Simulation summary

| Formula | Space group | Functional | Result |
|---|---|---|---|
| AuBaO$_{2}$ | #194 | r2SCAN meta-GGA | Au local moment 0.25 μB; O local moment 0.32 μB |
| Pd$_{14}$VMg | #123 | r2SCAN meta-GGA | V local moment 1.62 μB |
| IrRuTi$_{2}$ | #225 | r2SCAN meta-GGA | Ru local moment 0.12 μB; Ir local moment 0.06 μB |
| MoTl$_{2}$F$_{6}$ | #164 | r²SCAN+U | Mo local moment 1.12 μB |
| CeSbBr$_{6}$ | #12 | r²SCAN+rVV10 | Ce local moment 1.01 μB |
| Ni$_{2}$CoFe$_{6}$Y$_{3}$ | #166 | r2SCAN meta-GGA | Fe local moment 2.76 μB; Co local moment 1.67 μB; Ni local moment 0.69 μB |
| Zn$_{3}$Pd$_{2}$Ce | #191 | r2SCAN meta-GGA | Ce local moment 1.01 μB; Pd local moment 0.03 μB |
| Fe2NiPt | P4/mmm | r2SCAN meta-GGA | Fe local moment 3.13 μB; Ni local moment 0.82 μB; Pt local moment 0.37 μB |
| C12H20CoN6O8S2 | C2/m | r²SCAN+rVV10 | Co local moment 2.60 μB |
| Al$_{9}$Fe$_{3}$Mg | #12 | r2SCAN meta-GGA | Mg local moment -0.07 μB |
| Ga$_{16}$Co$_{7}$Hf$_{6}$ | #225 | r2SCAN meta-GGA | Hf local moment 0.09 μB |
| NpGdO$_{4}$ | #123 | r²SCAN+U | Gd local moment 6.87 μB; Np local moment 1.94 μB; O local moment -0.05 μB |
| FeCu$_{2}$Ba$_{2}$O$_{6}$ | #12 | r²SCAN+U | Cu local moment -0.54 μB; Fe local moment 3.67 μB |
| Tl2Mn2InSe6 | C2/m | r²SCAN+rVV10 | Mn local moment 3.72 μB; In local moment 0.04 μB |
| C$_{8}$H$_{14}$CuN$_{4}$O$_{6}$ | #4 | r²SCAN+rVV10 | Cu local moment 0.66 μB |
| Fe$_{5}$O$_{4}$F$_{8}$ | #65 | r²SCAN+U | O local moment 0.05 μB |
| Rh$_{2}$Ni$_{3}$Co | #12 | r2SCAN meta-GGA | Co local moment 2.16 μB; Rh local moment 0.79 μB |
| ordered LaCoSn$_{0.5}$Si$_{0.5}$ | #99 | r2SCAN meta-GGA | Co local moment 1.48 μB |
| AgCr4SnSe8 | F-43m | r2SCAN meta-GGA | Ag local moment -0.04 μB; Cr local moment 2.97 μB |
| PuLiNa$_{2}$Cl$_{6}$ | #146 | r²SCAN+rVV10 | Pu local moment 4.69 μB |
| Cr2GeSe4 | Pnma | r2SCAN meta-GGA | Ge local moment -0.07 μB |
| UCs$_{2}$F$_{6}$ | #71 | r²SCAN+U | U local moment 1.68 μB |
| CoNi4Pd3 | I4/mmm | r2SCAN meta-GGA | Co local moment 2.20 μB; Ni local moment 0.92 μB |
| RbNa2CrH6 | Pnnm | r2SCAN meta-GGA | Cr local moment 2.10 μB |
| MnSrRbCl$_{5}$ | #15 | r²SCAN+U+rVV10 | Mn local moment 4.35 μB |
| K4Sc3US8 | R-3m | r2SCAN meta-GGA | Sc local moment 0.07 μB; U local moment 2.35 μB |
| CoMnV$_{6}$ | #123 | r2SCAN meta-GGA | Mn local moment 1.57 μB |
| Rh$_{2}$Ni$_{6}$V | #12 | r2SCAN meta-GGA | V local moment -0.56 μB; Rh local moment 0.36 μB |
| NpOF3 | C2/m | r²SCAN+rVV10 | Np local moment 1.62 μB; O local moment -0.14 μB |
| Cr$_{4}$MnMgSe$_{8}$ | #216 | r2SCAN meta-GGA | Mn local moment 4.24 μB; Cr local moment 3.00 μB |
| RhSc$_{6}$Se$_{2}$ | #189 | r2SCAN meta-GGA | Rh local moment 0.06 μB |
| Ti$_{2}$Ce$_{2}$O$_{5}$Se$_{2}$ | #139 | r2SCAN meta-GGA | Ce local moment 0.81 μB; Ti local moment 0.04 μB |